At the DD-PBE0 on HSE06 geometries level, the hafnium–hafnium complex (Hf_Al–Hf_Al) in wurtzite AlN (charge +1, spin 1/2, about Cs symmetry, nucleus: Al with 4 N at 1.88 to 1.90 Å, 5.34 Å from the atom with the most spin) shows an aluminum-27 nuclear quadrupole coupling eQV_zz/h of 1.65 MHz and a spin-up minus spin-down electron count in the atom's Voronoi cell of 0.004 electrons.
According to r2SCAN on HSE06 geometries, F on O's site next to La on Al's site in α-Al2O3 in R-3c (charge 0, spin 1/2, about C1 symmetry, nucleus: Al with 5 O at 1.81 to 2.03 Å, with the most spin) (remark: this charge is never the stable one) has an aluminum-27 nuclear quadrupole coupling eQV_zz/h of -11.1 MHz and a spin-up minus spin-down electron count in the atom's Voronoi cell of 0.327 electrons.